Computed values

Formula, Space group, Method, Result
InGaS₂, R3m, MACE-MPA-0+D3(BJ) (machine-learned potential), elastic constant C44 15.69 GPa; Poisson's ratio (Hill average) 0.234
Ti₃V₃GeSi₂, P-62m, PET-OMat-S (machine-learned potential), elastic constant C44 91.14 GPa; Poisson's ratio (Hill average) 0.305; longitudinal speed of sound in a polycrystal 6.866 km/s; transverse speed of sound in a polycrystal 3.634 km/s; elastic Debye temperature 492.6 K
Ti₂W₂CoCu₃, I4mm, MACE-MPA-0 (machine-learned potential), elastic constant C44 71.60 GPa
Lu₂GaScS₆, P-6m2, MACE-MPA-0 (machine-learned potential), elastic constant C44 31.97 GPa; Poisson's ratio (Hill average) 0.366; longitudinal speed of sound in a polycrystal 4.734 km/s; transverse speed of sound in a polycrystal 2.175 km/s; elastic Debye temperature 257.3 K